First-principles data

r²SCAN run on a-In-Ga-O (cation ratio In:Ga = 1:5), O atom (bonded to 1 In and 2 Ga; 3.01 Å from the defect) (the higher in shift of 2 such) at interstitial H (charge -1; as H on metal; nearest metals Ga at 1.5 Å, In at 2.5 Å, Ga at 2.8 Å, Ga at 2.9 Å and Ga at 3.2 Å) (remark: not checked against measurements; a learned potential made the glass; usually not the lowest form at this charge; without the cell's charged background, about 0.2 eV higher per unit of positive charge; with the core hole its sign may differ) finished: initial-state O 1s core-level shift (CLS) from the mean O binding energy in the defect-free film = -0.02 eV, O 1s BE shift (initial state only, same atom, defective minus pristine) = 0.10 eV
r2SCAN+rVV10 run on Ru(0001), with a quarter layer of O in hcp hollows (2×2), band of the in-plane vibration of H bonded to three Ru (the higher in wavenumber of 2 such; 2 modes per cell) at the reacting site after the step H2 → H* + H* (H2 dissociates at a bond to H), 1.0 nm² per periodic cell (remark: such values missed their lab check in r2SCAN+rVV10; the product may have lower forms) finished: minimum harmonic wavenumber among the band's modes = 802 cm-1, harmonic wavenumber of the highest mode in the band = 829 cm-1
GGA-PBEsol run on magnesium and zirconium co-doped AlN, hexagonal BN-like polymorph with planarity enforced, 16.7% and 16.7% of cation sites respectively, on a wurtzite-phase (0001) template at +1% epitaxial strain, single quasirandom Al₃₂Mg₈Zr₈N₄₈ supercell (remark: not checked against measurements) finished: lattice parameter a = 3.283 angstrom, c-axis lattice parameter = 4.474 angstrom
ωB97M-V/SMD//B3LYP-D4 run on splitting of Si(CH₃)(OH)₂–OSi(OH)₃ (a cluster mimicking low-k organosilica) at the Si–O bond by H₂PO₄⁻ under aqueous conditions, 3 extra explicit H2O, [etchant] = 1 M, associative pathway (remark: this method missed its lab check; the change with temperature is unreliable) finished: activation free energy at 80 °C (largest rise from the reactants or any earlier minimum) = 82.6 kJ/mol, lg(k/s⁻¹) per bond from Eyring theory at 80 °C and c(etchant) = 1 mol/L = 0.6, activation free energy at 160 °C (largest rise from the reactants or any earlier minimum) = 100.9 kJ/mol, lg(k/s⁻¹) per bond from Eyring theory at 160 °C and c(etchant) = 1 mol/L = 0.8
r2SCAN+rVV10 run on LaF3(0001), ligand transfer F* + Zn(C2H5)2 → C2H5* + ZnF(C2H5), which hands C2H5 to a top La atom (originally bonded to 9 F), 1.33 nm² cell (remark: this method missed its lab check on barriers; a lower path may exist; the barrier may be largely the molecule's release from another site) finished: ΔE‡ relative to the adsorbed state = 1.76 eV, ETS relative to the separated reactants = 0.94 eV, transition-state energy relative to the adsorbed products = 0.22 eV, overall activation energy with desorption included, taken as the largest climb from any state to a later one = 2.59 eV
optB86b-vdW on r2SCAN geometries run on cubic IrAl in #221, vacancy-assisted Hf migration, substitutional on the Al site, paired with V_Al (remark: not checked against measurements; activation energies built on it missed their lab check) finished: migration barrier in all three dimensions = 3.33 eV, highest transition-state energy among the impurity hops, referenced to the ground-state impurity–vacancy complex = 3.33 eV
r2SCAN+rVV10 run on EtOH adsorbed on Ge(100)-(2×1), with one SH and one H on each dimer, and every SH on the same side of the row, molecular adsorption, coverage 0.78 nm⁻² finished: slab deformation energy = 0.05 eV, distortion energy of the adsorbate, E_dist,ads = 0.02 eV, interaction energy of the deformed adsorbate and surface = -0.63 eV, change in nonlocal dispersion energy on adsorption = -0.22 eV
r2SCAN+rVV10 run on otherwise bare TiC(100) slab with adsorbed acetic acid, molecular adsorption, coverage 0.82 nm⁻² finished: minimum O-Ti distance between adsorbate O and surface Ti = 2.18 angstrom, largest Δd(O-H) on adsorption = 0.062 angstrom, largest Δd(C-O) on adsorption = -0.047 angstrom, largest Δd(C-H) on adsorption = -0.005 angstrom
PBEsol on rescaled r2SCAN geometries run on ZrAl3 in I4/mmm, cleavage on the (110) plane, D023 structure, a cut that shares one atomic plane's atoms between the two sides, with Al outermost on both sides (remark: not checked against measurements; may be of another magnetic state; this cut was chosen for its relaxed work, and a flat one may break fewer bonds) finished: ideal work of separation W_sep to create two unrelaxed surfaces = 3.96 J m-2, rigid-block cohesive strength estimated at the separation of maximum traction in r2SCAN = 24.0 GPa
harmonic transition-state theory on rev-vdW-DF2 run on surface reaction Ir(acac)(ads) → Ir(CH₃C(O)CHC(CH₂)O)(ads) + H(ads) on Ir(100), acac: acetylacetonate (remark: this method missed its lab check on barriers) finished: log10 of the forward rate constant in s⁻¹ at 200 °C = 7.9, log10 of the forward rate constant in s⁻¹ at 300 °C = 8.8, log10 of the forward rate constant in s⁻¹ at 400 °C = 9.4, log10 of the reverse rate constant in s⁻¹ at 300 °C, per site at unit coverages = 3.5
HSE run on diamond cubic Si in Fd-3m, S on Si's site next to interstitial H, charge 0, spin 1/2, about C3v symmetry, nucleus: Si with 4 Si at 2.35 to 2.36 Å, 3.86 Å from the atom with the most spin, mean of 3 alike (remark: the cell is far too small for this state; the isotropic part lacks core polarization) finished: ²⁹Si principal hyperfine coupling constant (smallest in magnitude) = -21.6 MHz, middle principal silicon-29 HFC value by magnitude = -21.9 MHz, largest-magnitude principal value of the ²⁹Si hyperfine tensor = -23.6 MHz
DD-r2SCAN run on zincblende GaAs in #216, point defect Ruᵢ, μ_tot(q = +2) = 0 μB, μ_tot(q = +1) = 1 μB (remark: the carrier changes its orbital on the way; such barriers missed their lab check, and real ones can be far lower) finished: nonradiative electron capture barrier in the Marcus approximation, charge state +2 before capture = 1.26 eV, Eb,p (classical, CC diagram, q = +1 before capture) = 0.00 eV, nonradiative hole capture barrier in the Marcus approximation, charge state +1 before capture = 0.00 eV
r²SCAN run on a-In-Ga-O (cation ratio In:Ga = 2:1), O atom (bonded to 2 In and 2 Ga; 2.52 Å from the defect) at interstitial H (charge -1; as H on metal; nearest metals Ga at 1.7 Å, In at 1.9 Å, In at 2.9 Å, In at 3.2 Å and Ga at 3.6 Å) (remark: such values missed their lab check; a learned potential made the glass; usually not the lowest form at this charge) finished: ¹⁷O quadrupolar coupling constant C_Q = -2.21 MHz, η (EFG) = 0.55
r²SCAN run on cubic BAs, point defect Sb_B, lowest formation energy configuration for each q (remark: not checked against measurements) finished: relaxation volume (charge state +2, electron reservoir at the VBM) = 26.1 Å^3, relaxation volume at charge +2, Fermi level at the bottom of the conduction band = 23.9 Å^3, slope of defect formation energy vs. (001) biaxial tensile strain, charge state +2, Fermi level at VBM = -353 meV/%, slope of defect formation energy vs. tensile strain, uniaxial stress along [110], charge +2, Fermi level at the valence band edge = -174 meV/%
r2SCAN+rVV10 on rev-vdW-DF2 geometries run on clean Ni(111), ordered monolayer of the thiol C11H22S (R-SH → RS* + ½ H2, R = undec-10-enyl), packing density 5.5 molecules/nm², 2 per supercell (remark: not checked against measurements) finished: per-molecule reaction energy ΔEr (from the uncoated surface and gaseous reactant, ΔEr < 0 favorable) = -2.67 eV, work function of the unfunctionalized surface = 5.02 eV
r²SCAN run on cubic MgO in #225, point defect Mn_Mg, μ_tot(q = +1) = 4 μB, μ_tot(q = 0) = 5 μB (remark: this method missed its lab check) finished: (0/+1) charge transition level above the VBM = 2.23 eV, (0/+1) charge transition level below the CBM = 3.46 eV
PBEsol on HSE06 geometries run on ferroelectric orthorhombic HfO₂, Sc_Hf–Ti_Hf, charge 0, spin 1/2, about C1 symmetry, nucleus: Ti with 7 O at 1.98 to 2.28 Å, part of the defect, 2.03 Å from the atom with the most spin (remark: transition-metal guests' couplings missed their lab check; a lower, rearranged state exists; the electron may be partly the host's own; the orbital term is left out, and may be large) finished: ⁴⁷Ti anisotropic hyperfine coupling b (A∥ = a + 2b) = -0.16 MHz
PBEsol with a finer k-mesh on r2SCAN+rVV10 geometries run on a shorted capacitor of polar (Pca21) Hf0.5Zr0.5O2 (001) between RuAl(110) electrodes, 8 cation planes thick, ordered alloy, CsCl-type RuAl strained to fit the film, abrupt single-domain model, polarization counted from cubic fluorite (remark: the same calculation in r2SCAN+rVV10 missed its lab check; includes any change in the interface's bonding) finished: Φn(P away from electrode) − Φn(P toward electrode) = -0.05 eV
r2SCAN ΔSCF run on amorphous In-Ga-Zn oxide (In:Ga:Zn = 10:1:1), O atom (neighbours Zn at 1.93 Å (which has 3 O), In at 2.03 Å (5 O), In at 2.11 Å (5 O); 3.52 Å from the defect) at an O vacancy holding one H (charge +1; as H on metal; the missing O was bonded to 3 In and 1 Zn; nearest metals In at 2.2 Å, In at 2.3 Å, Zn at 2.7 Å, In at 2.7 Å and Zn at 3.6 Å) (remark: not checked against measurements; a learned potential made the glass; without the cell's charged background, about 0.2 eV higher per unit of positive charge) finished: ΔBE(O 1s) relative to the O mean in the defect-free film = 0.28 eV
HSE06 ΔSCF on r2SCAN geometries run on amorphous InGaZnO4 (cooled at 270 K/ps), Zn atom (neighbours O at 1.91 and 1.94 Å; H at 1.55 Å; nearest metal Zn at 2.95 Å; 1.55 Å from the defect) at an O vacancy with one H 2.1 Å away (charge -1; as H on metal; the missing O was bonded to 1 Ga and 3 Zn; the metals nearest to the vacant site are Ga at 1.7 Å, Zn at 1.8 Å, Zn at 2.0 Å, Zn at 2.6 Å and Zn at 2.7 Å) (remark: not checked against measurements; a learned potential made the glass; it may ionize in a larger cell; metals trap two of the electrons, and in HSE06 such forms are almost never as stable as charge +1; includes a lasting rearrangement of the glass; without the cell's charged background, about 0.2 eV higher per unit of positive charge) finished: ΔBE(Zn 2p) relative to the Zn mean in the defect-free film = 0.08 eV
r²SCAN run on alpha-quartz SiO₂, Ga_Si–S_O, lowest formation energy configuration for each q (remark: depends on the cell's size; not checked against measurements) finished: relaxation volume (charge state +1, electron reservoir at the VBM) = -2.9 Å^3, relaxation volume at charge +1, Fermi level at the bottom of the conduction band = 12.0 Å^3, slope of defect formation energy vs. (001) biaxial tensile strain, charge state +1, Fermi level at VBM = -40 meV/%, strain sensitivity of the defect formation energy under [100] uniaxial tensile stress, signed minimum over orientations (q = +1, Fermi level at VBM) = -81 meV/%, max ∂E_form/∂ε for [100] uniaxial stress, tension positive, maximum taken over orientations, charge state q = +1, εF = VBM = 18 meV/%
HISS run on vacancy on an As site with O incorporated, near the interface of Al₂O₃ on In₀.₅Ga₀.₅As(001) with As termination, d = 1.1 Å into In₀.₅Ga₀.₅As, interface 1: upper As-term. In₀.₅Ga₀.₅As(001)/Al₂O₃ (remark: one site in one model; includes a wider rearrangement of the stack; not checked against measurements) finished: binding energy Eb referenced to an isolated O atom, positive for a bound state, with the defect charge unchanged at -1 = 7.87 eV, oxygen binding energy referenced to the isolated atom (Fermi energy at the center of the In₀.₅Ga₀.₅As bandgap, positive if favorable) = 6.24 eV, binding energy relative to an isolated O atom with the Fermi level at the conduction band minimum of In₀.₅Ga₀.₅As (positive = bound) = 7.08 eV
GGA-PBEsol run on zinc blende Al₀.₇₅Sc₀.₂₅N co-doped with 4.17% Zn and 4.17% Zr on the cation sites, zero stress, one Al₃₂Sc₁₂Zr₂Zn₂N₄₈ special quasirandom structure (SQS) (remark: not checked against measurements) finished: lattice parameter a = 4.526 angstrom
GGA-PBEsol run on cubic W in #229, random distribution of Ir on the W sublattice, 3.0 defects per 100 lattice sites finished: atomic RMSD from ideal lattice sites = 0.03 angstrom, largest principal strain against the perfect crystal at equal volume, in any cell, uncertain by up to 2 points = 0.1 %